First-principles data

r2SCAN+rVV10 run on RbInBr₃ [P3̄, #147] finished: shortest In–Br distance = 2.61 Å, shortest Rb–Br distance = 3.35 Å
r2SCAN+U run on Rb₂NaNi₂F₇ [I4/mmm, #139] finished: shortest Ni–F distance = 1.96 Å, shortest Na–F distance = 2.75 Å, shortest Rb–F distance = 2.84 Å
r²SCAN run on IrIn₄S [Imma, #74] finished: shortest Ir–In distance = 2.69 Å, shortest In–S distance = 2.70 Å
r2SCAN+rVV10 run on KTlSe [P2₁/m, #11] finished: shortest Tl–Se distance = 2.91 Å, shortest K–Se distance = 3.25 Å
r²SCAN run on SrMg2Ir [Cmcm] finished: shortest Mg–Ir distance = 2.71 Å, shortest Sr–Ir distance = 3.15 Å
r2SCAN+rVV10 run on C19H15FO2 [P-1] finished: shortest H–O distance = 1.01 Å, shortest C–H distance = 1.08 Å, shortest C–O distance = 1.23 Å, shortest C–F distance = 1.35 Å, closest C–C contact distance = 1.37 Å
r²SCAN run on Mg₂ZnIn [Pmmm, #47] finished: closest Mg–Mg contact distance = 2.93 Å, shortest Mg–Zn distance = 2.97 Å, shortest Mg–In distance = 3.07 Å
r²SCAN run on FePt₉Zn₂ [P4/mmm, #123] finished: shortest Fe–Pt distance = 2.73 Å, closest Pt–Pt contact distance = 2.73 Å, shortest Pt–Zn distance = 2.74 Å
r2SCAN+rVV10 run on Ca₂ZnSb₂ [Ibam, #72] finished: shortest Zn–Sb distance = 2.71 Å, shortest Ca–Zn distance = 3.09 Å
r²SCAN run on FeRh₄Zn₂Ge [P4/mmm, #123] finished: shortest Rh–Ge distance = 2.57 Å, shortest Rh–Zn distance = 2.57 Å, shortest Fe–Rh distance = 2.60 Å
r²SCAN run on Zr₃Co₈Cu [R3m, #160] finished: closest Co–Co contact distance = 2.40 Å, shortest Zr–Co distance = 2.70 Å, shortest Co–Cu distance = 2.71 Å
r2SCAN+rVV10 run on CsNaHg₂Br₆ [R3̄, #148] finished: shortest Hg–Br distance = 2.82 Å, shortest Na–Br distance = 2.92 Å, shortest Cs–Br distance = 3.60 Å